optB88-vdW//rev-vdW-DF2 run on bond scission of adsorbed CH2NH that gives CHNH* and H* on nickel (111) (remark: the same calculation in rev-vdW-DF2 missed its lab check) finished: barrier height from the adsorbed reactant to the transition state = 0.31 eV, Ea,app (from the gas-phase reactant) = -0.93 eV
rev-vdW-DF2 run on dissociation of adsorbed COH to adsorbed CO and H on Sc/Si-terminated ScSi(010) (unit cell with c < a < b) (remark: this method missed its lab check; the program warned about an electronic state) finished: barrier height from the adsorbed reactant to the transition state = 0.51 eV
RPBE//rev-vdW-DF2 run on Al(CH3)2BrCl(ads) → Al(CH3)2Br(ads) + Cl(ads) on Al-terminated Al3Ta(110) (remark: an earlier saddle may be higher) finished: barrier height from the adsorbed reactant to the transition state = 0.73 eV
optB88-vdW//rev-vdW-DF2 run on bond scission of adsorbed CH3CHCHC that gives CH2CHCHC* and H* on tungsten (110) (remark: the same calculation in rev-vdW-DF2 missed its lab check) finished: barrier height from the adsorbed reactant to the transition state = 0.56 eV
r²SCAN+rVV10//rev-vdW-DF2 run on reaction Me-amd* → CH3NC(CH3)NCH2* + H* on Al/Ir-terminated IrAl(110), Me-amd: N,N'-dimethylacetamidinate (remark: the same calculation in rev-vdW-DF2 missed its lab check) finished: barrier height from the adsorbed reactant to the transition state = 0.64 eV
r²SCAN+rVV10//rev-vdW-DF2 run on the reaction Al(CH3CH(CH2)CH3)(Cp)* → Al(CH3CH(CH2)CH3)* + (Cp)* on Al/Ni-terminated NiAl(110) (remark: the same calculation in rev-vdW-DF2 missed its lab check; the saddle is mainly another motion than the bond's breaking) finished: barrier height from the adsorbed reactant to the transition state = 0.10 eV
optB88-vdW//rev-vdW-DF2 run on SiHF2(ads) → SiHF(ads) + F(ads) on CoSi(100) with mixed Co/Si termination (remark: the same calculation in rev-vdW-DF2 missed its lab check) finished: barrier height from the adsorbed reactant to the transition state = 0.70 eV
r²SCAN+rVV10//rev-vdW-DF2 run on reaction CpH* → (Cp)* + H* on N-terminated ε-TaN(10-11) (remark: the same calculation in rev-vdW-DF2 missed its lab check) finished: barrier height from the adsorbed reactant to the transition state = 1.38 eV, Ea,app (from the gas-phase reactant) = -1.68 eV
optB88-vdW//rev-vdW-DF2 run on reaction Ru(EtCp)(dmpd)* → Ru(dmpd)* + (EtCp)* on Ru(0001) precovered with 0.6 (EtCp) per nm², 1.59 nm² cell, dmpd: 2,4-dimethylpentadienyl (remark: the same calculation in rev-vdW-DF2 missed its lab check on clean surfaces' barriers; DFT didn't follow the whole path; the saddle is mainly another motion than the bond's breaking) finished: barrier height from the adsorbed reactant to the transition state = 1.15 eV
RPBE//rev-vdW-DF2 run on scission of surface-bound Al(C2H5)3Cl into surface-bound Al(C2H5)2Cl and C2H5 on the Al/Sc termination of Al3Sc(111) finished: barrier height from the adsorbed reactant to the transition state = 0.54 eV
RPBE//rev-vdW-DF2 run on elementary step *N2H4 → 2 *NH2 on Mo(110) in the presence of 7.1 preadsorbed NH species per nm², supercell area of 1.12 nm² (remark: the layer has a lower arrangement that the search missed; the search may have missed a lower arrangement of the layer) finished: barrier height from the adsorbed reactant to the transition state = 0.28 eV, ETS − E(separately adsorbed products) = 3.02 eV, difference in gas-referenced transition-state energy between the covered and clean surfaces (covered − clean) = 0.77 eV
r²SCAN+rVV10//rev-vdW-DF2 run on CCCC(a) → CCC(a) + C(a), Al3Ti(110), Al termination (remark: the same calculation in rev-vdW-DF2 missed its lab check; the surface itself rearranges) finished: barrier height from the adsorbed reactant to the transition state = 0.53 eV